DFT results

Task: estimate the PET-OMAD-S (machine-learned potential) result for In3GaSb4 in R3m, rhombohedral.
Answer: energy of formation -0.07 eV/atom

Q: What does PET-MAD-S 1.6 (machine-learned potential) give for NaBiF4 in R-3m?
A: The energy of formation is -2.72 eV/atom.

Q: What does PET-OMat-S (machine-learned potential) give for Pb2SnS3 in P-3m1, trigonal?
A: The energy of formation is -0.51 eV/atom.

Q: What does GGA-PBEsol give for TaVO5 in P2/m, monoclinic?
A: The energy of formation is -2.51 eV/atom.

Task: estimate the GGA-PBE result for Hf4CoP in P4/mcc, tetragonal.
Answer: energy of formation -0.63 eV/atom

Task: estimate the DFT-LDA result for In2GaAl2P5 in Imm2.
Answer: energy of formation -0.42 eV/atom

Task: estimate the PET-OMAD-S (machine-learned potential) result for Hf3CN2 in P-3m1, trigonal.
Answer: energy of formation -1.69 eV/atom

Q: What does DFT-LDA give for Sc2InYN4 in P2/m, monoclinic (remark: doubtful: it includes the strain energy of another functional's geometry)?
A: The energy of formation is -1.60 eV/atom.

Q: What does GGA-PBE give for In2GaN2As in Imm2 (remark: doubtful: it includes the strain energy of another functional's geometry)?
A: The energy of formation is -0.01 eV/atom.

Q: What does GGA-PBE give for AlTaO4 (aluminum orthotantalate) in P-4m2, tetragonal?
A: The energy of formation is -2.75 eV/atom.

Q: What does GGA-PBEsol give for Al4As3Sb in Cm, monoclinic?
A: The energy of formation is -0.33 eV/atom.

Q: What does GGA-PBEsol give for B4AsPN2 in P-42m, tetragonal?
A: The energy of formation is -0.18 eV/atom.

Task: estimate the GGA-PBEsol result for Cs2Cd2Br3Cl3 in R-3m.
Answer: energy of formation -1.44 eV/atom

Q: What does GGA-PBEsol give for HgZn3Te4 in P3m1, trigonal?
A: The energy of formation is -0.32 eV/atom.

Task: estimate the rev-vdW-DF2 result for W2MoReS8 in P-6m2, hexagonal.
Answer: energy of formation -0.84 eV/atom

Q: What does GGA-PBEsol give for NdGa3 in Pm-3m, cubic?
A: The energy of formation is -0.55 eV/atom.

Task: estimate the GGA-PBE result for ScInSi2O7 in C2, monoclinic.
Answer: energy of formation -2.63 eV/atom

Task: estimate the r²SCAN result for Au2BiGaO4 in P-3m1.
Answer: energy of formation -0.89 eV/atom

Task: estimate the MACE-MPA-0 (machine-learned potential) result for ZrH2 (zirconium(II) hydride) in I4_1/amd, tetragonal (remark: doubtful: it relaxed to a cell whose proportions differ from the given one's by over 8%).
Answer: energy of formation -0.20 eV/atom
As measured, ZrH2 (I4/mmm) has a formation enthalpy of -38.9 kcal/mol (298 K, oxygen combustion calorimetry).

Task: estimate the AM05 result for CoCu3 in R-3m, rhombohedral.
Answer: energy of formation 0.08 eV/atom

Q: What does vdW-DF-cx give for Sc2V2NiCu in P4/mmm, tetragonal (remark: doubtful: it includes the strain energy of another functional's geometry)?
A: The energy of formation is 0.01 eV/atom.

Task: estimate the PBE+U result for FeAl2O4 in I41/amd.
Answer: energy of formation -2.91 eV/atom
In experiments on FeAl2O4 (Fd-3m), the formation enthalpy is -1969 kJ/mol (298 K).

Q: What does GGA-PBE give for InLi7O4 in C2/m, monoclinic?
A: The energy of formation is -1.41 eV/atom.

Q: What does GGA-PBEsol give for VCo2NiSi2 in Pmn21?
A: The energy of formation is -0.54 eV/atom.

Task: estimate the GGA-PBEsol result for paraelectric lithium metaniobate in R-3c, rhombohedral (remark: doubtful: it includes the strain energy of another functional's geometry).
Answer: energy of formation -2.62 eV/atom
Measurements on LiNbO3 (hexagonal, R3c) find a formation enthalpy of -1365.2 kJ/mol (298 K).

Q: What does DFT-LDA give for Tl2InBr3 in Cmmm (remark: doubtful: it includes the strain energy of another functional's geometry)?
A: The energy of formation is -0.89 eV/atom.

Q: What does rSCAN give for scheelite-type yttrium vanadate (remark: doubtful: it includes the strain energy of another functional's geometry)?
A: The energy of formation is -3.30 eV/atom.

Q: What does LAK give for β-gallium sesquioxide in C2/m, monoclinic (remark: doubtful: it includes the strain energy of another functional's geometry)?
A: The energy of formation is -2.21 eV/atom.
As measured, Ga2O3 (C2/m) has a formation enthalpy of -1089.1 kJ/mol (monoclinic, 298 K).

Task: estimate the GGA-PBE result for YNbO4 (yttrium orthoniobate) in P-4m2, tetragonal.
Answer: energy of formation -2.98 eV/atom

Task: estimate the GGA-PBE result for wurtzite chromium monoselenide.
Answer: energy of formation -0.17 eV/atom

Q: What does GGA-PBEsol give for Ni3Pt2Mn in P4/mmm, tetragonal?
A: The energy of formation is -0.04 eV/atom.

Q: What does LAK give for LaYAl2O6 in P4/mmm, tetragonal?
A: The energy of formation is -3.60 eV/atom.